{"compound": "NdLaNa₂O₄", "space_group": "I-4m2", "system": "+3% uniaxial strain parallel to [110]", "method": "PBEsol", "net magnetic moment μ [Bohr magnetons per atom]": 0.4}